Calculated properties

Crystal & Space group & System & Method & Result \\
\hline
ordered BaZr$_{0.5}$Ti$_{0.5}$O$_{3}$ & P4/mmm, no. 123 & +1.5% uniaxial strain along [110] & PET-OMat-S+D3(BJ) (machine-learned potential) & E$_{strained}$ − E$_{unstrained}$ 2.399 meV per atom; uniaxial stress (+ tensile, − compressive) 3.650 GPa \\
TaS$_{2}$ & - & 2D slab, +0.8% biaxial strain in its plane & CHGNet 0.3.0 (machine-learned potential) & E$_{strained}$ − E$_{unstrained}$ 1.200 meV per atom; average in-plane stress σ$_{2D}$ (+ tensile, − compressive) 0.606 N/m \\
CdZnSSe & P3m1 & -2.25% biaxial strain in the (0001) plane, other dimensions held & PBEsol & E$_{strained}$ − E$_{unstrained}$ 10.31 meV per atom; avg. in-plane stress (+ = tension) -3.266 GPa \\
α-BeCl$_{2}$ & Ibam, no. 72 & +4.5% uniaxial strain along [001] & PET-OMAD-S+D3(BJ) (machine-learned potential) & E$_{strained}$ − E$_{unstrained}$ 9.261 meV per atom; uniaxial stress (+ tensile, − compressive) 3.175 GPa \\
WTiO$_{4}$ & C2/m, no. 12 & -1.5% biaxial strain in the (001) plane, other dimensions held & PBE & E$_{strained}$ − E$_{unstrained}$ 8.003 meV per atom; avg. in-plane stress (+ = tension) -7.013 GPa \\
PtIr2Al6 & Pmmm & +1% biaxial strain in the (001) plane, other dimensions held & PET-OMAD-S (machine-learned potential) & E$_{strained}$ − E$_{unstrained}$ 3.912 meV per atom; avg. in-plane stress (+ = tension) 3.571 GPa \\
La$_{2}$Mn$_{2}$I & P$\bar{6}$m2, no. 187 & +1.5% shear strain between [1-100] and [0001] & PET-OMAD-S (machine-learned potential) & E$_{strained}$ − E$_{unstrained}$ 0.517 meV per atom; τ$_{shear}$ 0.486 GPa \\
ScIn$_{3}$O$_{6}$ & R3, no. 146 & +1.6% biaxial strain in the (0001) plane & MACE-MPA-0 (machine-learned potential) & E$_{strained}$ − E$_{unstrained}$ 6.102 meV per atom; avg. in-plane stress (+ = tension) 4.693 GPa \\
Al$_{2}$Se$_{3}$ & R3, no. 146 & +2.25% biaxial strain in the (0001) plane, other dimensions held & SevenNet-0 (machine-learned potential) & E$_{strained}$ − E$_{unstrained}$ 5.262 meV per atom; avg. in-plane stress (+ = tension) 1.377 GPa \\
EuPdPtAs$_{2}$ & P4/nmm, no. 129 & -1.5% biaxial strain in the (001) plane & SevenNet-0 (machine-learned potential) & E$_{strained}$ − E$_{unstrained}$ 1.817 meV per atom; avg. in-plane stress (+ = tension) -1.017 GPa \\
W$_{2}$MoSi$_{6}$ & C222, no. 21 & -1% uniaxial strain along [001] & PBEsol & E$_{strained}$ − E$_{unstrained}$ 1.585 meV per atom; uniaxial stress (+ tensile, − compressive) -3.788 GPa \\
Hf$_{3}$SnO$_{8}$ & Pmm2, no. 25 & +2% uniaxial strain along [100] & PBE & E$_{strained}$ − E$_{unstrained}$ 2.323 meV per atom; uniaxial stress (+ tensile, − compressive) 3.334 GPa \\